First-principles data

Compound; Space group; Method; Density of states within about 0.2 eV of the Fermi level [states/eV per atom]
cubic NpCo2; Fd-3m; PBEsol; 2.344
trigonal Co2Ga2Ge; P-3m1; PBEsol; 0.663